the reactant complex of the gas-phase protolysis Hf(CH3O)2(OH)2 + H2O → Hf(CH3O)(OH)3 + CH3OH (singlet) was studied in ωB97X-D3(BJ), where its hydrogen–oxygen distance for the bond that the reaction forms equals 2.18 Å and its MBO(H–O) for the bond formed during the reaction equals 0.03.
Within ωB97X-D3(BJ), the gas-phase addition VOCl3 + CH3OH → V(CH3O)(OH)Cl3 is found to have a H–O distance in the product (broken bond) of 3.48 Å, a MBO of the newly formed V–O bond in the product of 1.29 and a MBO of the newly formed H–O bond in the product of 0.90.